Calculated properties

With PBEsol on rescaled r2SCAN geometries, we obtain for an additional F atom in a-W$_{36}$Si$_{14}$N$_{50}$ (in one cell, at the most stable site, with nearby atoms W 2.10, W 2.17, N 2.45 Å away, without zero-point energy) (remark: not checked against measurements; a cell of the glass isn't fully settled; a learned potential made the glass) a solution energy at the most stable site (per atom, from F2 gas) of -3.66 eV.
Calculations on an additional Cl atom in a-Ru$_{70}$Ta$_{30}$ (in one cell, at the most stable site, with nearby atoms Ru 2.34, Ru 2.38, Ta 2.46, Ta 2.49, Ru 2.84 Å away, without zero-point energy) with DFT (r2SCAN) (remark: not checked against measurements; a learned potential made the glass) yield a solution energy at the most stable site (per atom, from Cl2 gas) of 0.47 eV.